DFT results

413 MAX phase AlTi$_{4}$N$_{3}$, biaxial ε$_{∥}$ = +2%, (0001) plane; PW91; theoretical band-gap energy: 0.00 eV; vs experimental value: unstrained AlTi4N3 (P63/mmc): band gap 0 eV (a metal, no gap)